First-principles data

Formula & Symmetry & Case & Theory & E$_{f}$ [eV] \\
\hline
tetragonal ScMn$_{4}$Al$_{8}$ & I4/mmm, tetragonal & neutral Al antisite on the Mn site (AlMn), 26-atom cell, chemical potentials of the pure elements & PBEsol & 0.45 \\